First-principles data

When Ag₃SF (R3, no. 146) is calculated with HSE06, the theoretical E_gap is 1.5 eV.
When Rb₂SeCl₄IBr (I4mm, no. 107) is calculated with HSE06, the theoretical E_gap is 2.4 eV.
We ran HSE06 on CaAuZn₂Si (I4mm, no. 107) and found that its theoretical E_gap is 0.0 eV.
We ran HISS on CsLiMgO2 (C2/m) and found that its theoretical E_gap is 6.0 eV.